According to rigid-ion Morse (force field), CaZnO2 (Cmcm) has a lowest optical phonon at the zone centre (negative if imaginary) of -73.05 cm⁻¹.